Computed values

Within r2SCAN with semicore states, an O atom (bonded to 1 In and 2 Zn at 1.82 to 2.06 Å) in low-density non-crystalline InGaZnO4 (mass density 4.75 g/cm³) (defect-free, quenched sample 5) (remark: such values missed their lab check; a learned potential made the glass) is found to have a quadrupole coupling C_Q of ¹⁷O of 3.64 MHz.